Formula & Space group & Case & Theory & Remark & Result & experimental value \\
\hline
α-NiMoO$_4$ & C2/m & Mo-site Nb (NbMo) (site 2 of 2), with 25% niobium & r²SCAN+rVV10 & - & theoretical largest spacing between adjacent energy levels near the Fermi level 1.442 eV; theoretical occupied-unoccupied gap 0.077 eV & undoped NiMoO4 (C2/m): band gap = 2.2 eV \\
HfIrAl$_2$ & Cmcm & Ir-site Au (AuIr), substituted fraction x = 1/8 & HSE06 & - & DOS within ~0.4 eV of E$_F$ 0.277 states/eV per atom & - \\
Cs$_2$PdTeO$_6$ & P-3m1 & neutral Cs monovacancy (VCs), cell size N$_{atoms}$ = 30 & HSE06 & - & theoretical largest spacing between adjacent energy levels near the Fermi level 3.231 eV; theoretical occupied-unoccupied gap 0.000 eV; total spin moment m$_s$ of the cell 1 μ_B; maximum atom-resolved spin moment 0.091 μ_B & - \\
Zr2Pd4ZnAl & P-3m1 & - & PET-OMat-S (machine-learned potential) & - & formation energy per atom -0.8 eV atom⁻¹ & - \\
TiNi$_2$Ga & P4/mmm & neutral Ti monovacancy (VTi), 32-atom host supercell, chemical potentials taken from the elemental phases & vdW-DF2 & doubtful: it includes the strain energy of another functional's geometry & defect formation enthalpy ΔH$_f$ 1.2 eV & - \\
ordered YSc$_{0.5}$Ga$_{0.5}$N$_2$ & C2/m & neutral Y monovacancy (VY), 32-atom host supercell, chemical potentials taken from the elemental phases & r²SCAN & - & defect formation enthalpy ΔH$_f$ 8.2 eV & - \\
Pd2AuBi & Fm-3m & Pb substituting for Bi, 1 in 8 & PBEsol & - & DOS within ~0.4 eV of E$_F$ 0.349 states/eV per atom & - \\
Hf2PdS6 & P-1 & - & MS1 & doubtful: it includes the strain energy of another functional's geometry & formation energy per atom -1.0 eV atom⁻¹ & - \\
Cu3Sn2Bi & P63/mmc & In substituting for Sn, 1 in 12 & PBEsol & - & DOS within ~0.4 eV of E$_F$ 0.381 states/eV per atom & - \\
AuSn$_3$Sb & P2$_1$/c & (001) facet, 17.8 Å slab & r²SCAN+rVV10 & doubtful & DOS within ~0.2 eV of E$_F$ 0.423 states/eV per atom & - \\
Ti$_6$V$_2$CN$_3$ & Cm & N-site P (P$_\text{N}$) (site 2 of 3), with 16.7% phosphorus & LDA & - & DOS within ~0.4 eV of E$_F$ 0.680 states/eV per atom & - \\
PdAu7Ag4 & P-1 & - & r²SCAN & - & lattice parameter along the a axis 4.993 Å; b 5.826 Å; lattice parameter c 7.626 Å & - \\
MoPd$_7$ & Fmmm & Pd-site Zn (ZnPd) (next to 2 Mo and 10 Pd), substituted fraction x = 1/28 & HSE06 & - & DOS within ~0.4 eV of E$_F$ 0.609 states/eV per atom & - \\
Y6PdCu5 & Cmmm & (010) surface, 7.3 Å film & HSE06 & doubtful: it includes the strain energy of another functional's geometry & surface energy 1.2 J/m^2 & - \\
ZnCr$_2$SnO$_6$ & R3 & - & N12 & - & theoretical largest spacing between adjacent energy levels near the Fermi level 1.439 eV; theoretical occupied-unoccupied gap 1.439 eV & - \\
Au$_2$In$_2$SnBi & R3m & - & HSEsol & - & DOS within ~0.2 eV of E$_F$ 0.285 states/eV per atom & - \\
tetragonal SiS$_2$ & - & Si-site Sb (SbSi), substituted fraction x = 1/8 & mBEEF & - & total spin moment m$_s$ of the cell 0.997 μ_B; maximum atom-resolved spin moment 0.132 μ_B & - \\
NbW$_3$S$_5$Se$_3$ & P3m1 & neutral W monovacancy (VW) (site 3 of 3), 36-atom host supercell, chemical potentials taken from the elemental phases & rev-vdW-DF2 & - & defect formation enthalpy ΔH$_f$ 5.1 eV & - \\
LaY5As3P3 & Cm & - & PET-MAD-S 1.6 (machine-learned potential) & - & volume 25 Å^3/atom & - \\
YScPd$_2$ & Fm-3m & (110) facet, 4.8 Å slab & HSE06 & doubtful: it includes the strain energy of another functional's geometry & surface energy 1.0 J/m^2 & - \\
Zr$_3$Ta$_2$AlC$_2$ & P3m1 & (11-20) facet, 4.7 Å slab & HISS & doubtful: it includes the strain energy of another functional's geometry & surface energy 2.5 J/m^2 & - \\
NaGeSb & P6$_3$mc & Sb-site Sn (SnSb), substituted fraction x = 1/8 & HSE06 & doubtful: it includes the strain energy of another functional's geometry & substitution energy E$_{sub}$ 0.7 eV & - \\
La$_2$FeAlC & P4/mmm & - & r²SCAN & - & lattice parameter along the a axis 5.443 Å; lattice parameter c 3.740 Å; theoretical density 5.585 g/cm^3; mean nearest-neighbour distance 2.497 Å; average distance from Al to its 8 nearest neighbors 3.302 Å & - \\
IrRhCo2 & I-4m2 & (100) surface, 3.6 Å film & HSE06 & doubtful: it includes the strain energy of another functional's geometry & surface energy 1.9 J/m^2 & - \\